Simulation summary

compound	symmetry	case	measured	functional	result
Ag1 Ba1 Sb1 Sr1	F$\bar{4}$3m, #216	-	-	PET-MAD-S 1.6 (machine-learned potential)	lowest optical phonon frequency at Γ (imaginary shown as negative) 65.16 1/cm
Au2 In2 Sc3 Zn2	Cm, #8	-	-	PBEsol	bulk elastic modulus 95 GPa
Al1 C2 Hf7 N2	Pmm2, #25	at 4 GPa	-	r²SCAN	unit-cell edge length a 3.247 Å; b 7.537 Å; cell length c 7.323 Å; density 12.31 g/cc; average nearest-neighbor distance ⟨d$_{NN}$⟩ 2.167 Å; smallest first-neighbour distance of hafnium 2.164 Å
Ge1 S4 Sc5 Se1	C2/m, #12	biaxial ε$_∥$ = +1.2%, (010) plane	-	HSE06	density of electronic states g(E) within roughly 0.4 eV on either side of the Fermi level 0.184 states/eV per atom; strain energy 3.319 meV atom⁻¹; avg. in-plane stress (+ = tension) 2.125 GPa
ZrSe2	R-3m	on the lattice of SnSe2	-	vdW-DF2	elastic constant C$_{33}$ 23.01 GPa; elastic constant C$_{44}$ 3.52 GPa; ν$_H$ 0.257
Au4 Si1	I4/m, #87	-	-	r2SCAN+SOC	formation energy per atom 0.15 eV/atom
Cu1 Ge2 Zr1	P4/nmm, #129	-	-	LDA	cell volume per atom 15.8 A^3/atom
Br1 Cl1 Ge1	C2/m, #12	at 4 GPa	-	r2SCAN+rVV10	first-shell Ge bond distance (max.) 3.043 Å; ΔV/V$_0$ -15.32 %
Al1 Ge3 H12 N1	R3m, #160	-	-	HSE06	calculated band-gap energy 5.38 eV
Co1 Ge1 Mn1	P6$_3$/mmc, #194	uniaxially strained by -2.25% along [11$\bar{2}$0], zero transverse strain	unstrained Co1 Ge1 Mn1 (Ni2In type, P63/mmc): saturation moment per atom 0.92 μB	SOGGA	magnetic moment 0.92 μ_B/atom
Ir5 Ta1	C2/m, #12	-	-	PBEsol	lowest optical phonon frequency at Γ (imaginary shown as negative) 116.5 1/cm
Cs3 I4 K1	Cmmm, #65	-	-	HSE06	calculated minimum direct band gap 4.790 eV
Co1 Pd1	Pmma, #51	biaxial ε$_∥$ = -3%, (001) plane	unstrained Pd0.5Co0.5 (alloy): band gap 0 eV (metallic, no gap)	PBEsol	calculated band-gap energy 0.00 eV
Ba1 O3 Zr1	Pm$\bar{3}$m, #221	keeping the BaNpO$_3$ lattice	-	PBEsol	average nearest-neighbor distance ⟨d$_{NN}$⟩ 2.364 Å; mean distance d$_{avg}$ of the 6 nearest atoms from the Zr site 2.183 Å
Cd4 Hg1 S4 Te1	Cm, #8	(001)-plane biaxial strain: +1.6%, cell clamped out of plane	-	HSE06	calculated band-gap energy 0.97 eV
Cd1 I1 Sb1	P2$_1$/m, #11	-	-	LDA	lowest optical phonon frequency at Γ (imaginary shown as negative) 15.19 1/cm